Simulation summary

| Formula | System | Theory | Remark | Mean phonon-defect scattering rate from the mass change alone (2 THz) [ns⁻¹] | Mean phonon-defect scattering rate from the mass change alone (3 THz) [ns⁻¹] | Mean phonon-defect scattering rate from the mass change alone (4 THz) [ns⁻¹] | Mean phonon-defect scattering rate from the mass change alone (6 THz) [ns⁻¹] | Mean phonon-defect scattering rate from the mass change alone (8 THz) [ns⁻¹] | Mean phonon-defect scattering rate from the mass change alone (12 THz) [ns⁻¹] |
|---|---|---|---|---|---|---|---|---|---|
| 4H-SiC | Zr substitutional on C, 4H structure, zirconium relaxes away from the quasi-cubic carbon site, net charge +2, 1 × 10^20 defects/cm^3, ignoring scattering by free carriers | PBEsol (partly with r2SCAN force constants) + T-matrix and Boltzmann transport | the same calculation in r2SCAN missed its lab check on dopants that give free carriers; from a small supercell, whose images affect the defect strongly | 0.81 | 5.9 | 35 | 310 | 78 | 72 |